Calculated properties

PET-MAD-S 1.6 (machine-learned potential) run on Al₃AuAg₂Zr₃ [P6̄2m] finished: bulk modulus K = 112 GPa
DFT (r2SCAN) run on PbCdTe₂ [R3̄m] finished: bulk modulus K = 48 GPa
PET-OMAD-S (machine-learned potential) run on chalcopyrite BeGeN₂ finished: bulk modulus K = 196 GPa
DFT (PBEsol) run on ZnMg₃STe₃ [Pmm2] finished: bulk modulus K = 44 GPa
hybrid DFT (HSE06) run on SnGaAgSc [Pmmm] finished: bulk modulus K = 80 GPa
PET-OMat-S+D3(BJ) (machine-learned potential) run on ZrRb₂Cl₄Br₂ [I4/m] finished: bulk modulus K = 13 GPa
hybrid DFT (HSE06) run on Al₂InFe [I4/mmm] (remark: doubtful) finished: bulk modulus K = 87 GPa
PET-MAD-S 1.6 (machine-learned potential) run on GeSSe [I2₁2₁2₁] finished: bulk modulus K = 22 GPa
DFT (PBEsol) run on CuK₄P₂S₈ [P1̄] finished: bulk modulus K = 15 GPa
PET-OMat-S (machine-learned potential) run on Ga₃InSb₄ [Pmm2] finished: bulk modulus K = 41 GPa
hybrid DFT (HSE06) run on Sr3CaCu2 [P4/mmm] finished: bulk modulus K = 19 GPa
DFT (PBEsol) run on ScPtCo4 [F-43m] finished: bulk modulus K = 203 GPa
PET-OMat-S+D3(BJ) (machine-learned potential) run on Bi₄Rh₄Se₃S [R3] finished: bulk modulus K = 116 GPa
PET-OMAD-S (machine-learned potential) run on GaAuSiSe₄ [I4̄] finished: bulk modulus K = 39 GPa
hybrid DFT (HSE06) run on MoTa₂ [P4/nmm] finished: bulk modulus K = 226 GPa
DFT (PBEsol) run on CuPdRhTi [Pmmm] finished: bulk modulus K = 211 GPa
optB88-vdW run on Bi₂Li₅Rb [P3m1] finished: bulk modulus K = 18 GPa
DFT (r2SCAN) run on Ba2MgAl2As4 [C2/m] finished: bulk modulus K = 49 GPa
DFT-LDA run on PbSnSr₂Br₈ [C2/m] finished: bulk modulus K = 29 GPa
PET-OMAD-S (machine-learned potential) run on BeSiSb2 [I-42d] finished: bulk modulus K = 59 GPa
PET-OMAD-S+D3(BJ) (machine-learned potential) run on CdAg₂GeTe₄ [I4̄2m] finished: bulk modulus K = 50 GPa
hybrid DFT (HSE06) run on CaZnO2 [P4/mmm] finished: bulk modulus K = 121 GPa
PET-OMat-S (machine-learned potential) run on In2Ga2AsP2Sb [P2] finished: bulk modulus K = 54 GPa
rigid-ion Morse (force field) run on SrAl2TiO6 [R-3] finished: bulk modulus K = 104 GPa